Simulation summary

Formula  Symmetry  System  Functional  Remark  Activation energy for V-vacancy-mediated diffusion at equilibrium under V-rich conditions, referenced to the most stable site [eV]  Equilibrium activation energy for diffusion by the N vacancy mechanism, relative to its most stable site (V-rich limit) [eV]  Equilibrium activation energy for diffusion by the V vacancy mechanism, relative to its most stable site (N-rich limit) [eV]  Equilibrium activation energy for diffusion by the N vacancy mechanism, relative to its most stable site (N-rich limit) [eV]
hexagonal VN  No. 187  solute Pd atoms, chemical potentials bounded by the elemental phases or spontaneous vacancy formation, competing compounds not considered  r2SCAN  this method missed its lab check; this route is in doubt  6.94  5.23  4.23  13.36